Computed values

SbS (P$\bar{3}$m1), Sn dopant on a Sb site (site 2 of 3), 1/24 substitution by OFR2 (remark: doubtful: it includes the strain energy of another functional's geometry) -> substitution energy -0.4 eV
Mg$_3$Y$_3$Ir$_2$Zn (P31m), Zr dopant on an Y site, 1/9 substitution by r²SCAN -> substitution energy 0.4 eV
hexagonal GaTe (P63/mmc), Sn substituting for Te, 1 in 16 by SevenNet-0+D3(BJ) (machine-learned potential) -> substitution energy 1.2 eV
Zn$_2$SnSe$_4$ (I$\bar{4}$2m), In dopant on a Sn site, 1/5 substitution by GGA-PBEsol -> substitution energy 0.3 eV
BaCaHf$_2$O$_6$ (Imm2), N dopant on an O site (site 2 of 3), 1/18 substitution by r²SCAN -> substitution energy 5.5 eV
CN2Nb2W (P-6m2, #187), phosphorus replacing nitrogen, 1 of 8 replaced by r²SCAN-L (remark: doubtful: it includes the strain energy of another functional's geometry) -> substitution energy 2.1 eV
NaCl-type strontium oxide, Ta dopant on a Sr site, 1/16 substitution by GGA-PBEsol -> substitution energy 4.2 eV
Zr$_6$PtSb$_2$ (P31m), In dopant on a Sb site, 1/12 substitution by MACE-MPA-0 (machine-learned potential) -> substitution energy 1.3 eV
Ti7WC6N2 (Pm), Pb substituting for Ti (site 1 of 7), 1 in 14 by r²SCAN+rVV10 -> substitution energy 9.4 eV
CoSi4 (I4/mmm), Ni substituting for Co, 1 in 5 by GGA-PBEsol -> substitution energy 0.8 eV
PdAu (C2/m), Zn dopant on an Au site, 1/18 substitution by r²SCAN+SOC -> substitution energy -1.0 eV
Hf$_4$ZrCu (P4/mmm), Sc dopant on a Zr site, 1/4 substitution by PET-OMat-S (machine-learned potential) -> substitution energy 0.1 eV